First-principles data

compound & symmetry & case & experimental value & functional & remark & result \\
\hline
Mo$_{3}$W$_{2}$Ta$_{4}$ & #164 & - & - & EAM (force field) & - & elastic constant C44 93.91 GPa; Poisson's ratio (Hill average) 0.312; longitudinal speed of sound in a polycrystal 4.889 km/s; transverse speed of sound in a polycrystal 2.555 km/s; elastic Debye temperature 333.3 K \\
La2CrAlO6 & P4/mmm & - & - & HSE & not the ground state & density 6.737 g/cm³; mean distance to the nearest neighbour 2.050 Å; lattice constant a 5.394 Å; lattice constant c 3.835 Å; mean distance from the La site to its 12 nearest neighbours 2.702 Å \\
Y$_{3}$Ga$_{2}$N$_{5}$ & #12 & - & - & GGA-PBEsol & - & volume 12.9 Å³/atom \\
Au$_{2}$ScYSi$_{2}$ & #156 & keeping the YScAu$_{2}$Ge$_{2}$ lattice & - & r2SCAN+rVV10 & doubtful: the average over energy may be far from the value at the Fermi level itself, and can even change the other way & density of states within about 0.2 eV of the Fermi level 0.356 states/eV per atom \\
B2 AlNi & #221 & - & bulk modulus = 166 GPa & GGA-PBEsol & - & bulk modulus 173 GPa \\
Tl$_{4}$Ga$_{3}$InSe$_{8}$ & #156 & - & - & r2SCAN+D4 & doubtful: it includes the strain energy of another functional's geometry & formation energy -0.42 eV/atom \\
PbSi$_{4}$C$_{4}$Sn & #8 & - & - & r²SCAN & - & density 5.858 g/cm³; mean distance to the nearest neighbour 2.005 Å; lattice constant a 11.32 Å; lattice constant b 3.259 Å; lattice constant c 8.387 Å; β of the conventional cell 117.0 ° \\
InSbSTe$_{2}$ & #44 & - & - & GGA-PBEsol & - & volume 27.5 Å³/atom \\
Cu$_{6}$Si & #166 & - & - & r²SCAN & - & density 8.390 g/cm³; mean distance to the nearest neighbour 2.439 Å; lattice constant a 4.030 Å; lattice constant c 17.28 Å; mean distance from the Si site to its 14 nearest neighbours 2.629 Å \\
Al$_{5}$FePdSr & #44 & - & - & r2SCAN+rVV10 & - & density of states within about 0.2 eV of the Fermi level 0.385 states/eV per atom; spin polarisation near the Fermi level -29.67 %; largest spin moment on one atom 2.256 μB \\
GaHgCdCuTe$_{4}$ & #82 & - & - & PET-OMAD-S (machine-learned potential) & - & shear modulus (Hill average) 16.81 GPa; Young's modulus (Hill average) 45.02 GPa; elastic constant C11 59.16 GPa; elastic constant C12 38.48 GPa; elastic constant C13 40.41 GPa; elastic constant C33 62.05 GPa \\
Ti$_{7}$Te & #225 & P = 9 GPa & - & HSE & - & density of states within about 0.2 eV of the Fermi level 0.891 states/eV per atom \\